Calculated properties

Calculations on diaspore (AlO(OH)) in Pnma with r2SCAN yield a largest phonon frequency in the Brillouin zone of 3281 cm^-1, an ωLO,max at Γ of 3281 cm^-1, a ⟨ωph⟩ of 797 cm^-1, a Debye temp. (from avg. phonon frequency) of 1529 K, a widest gap in the phonon density of states of 1858 cm^-1 and a zero-point energy (ZPE) of 148.2 meV atom⁻¹.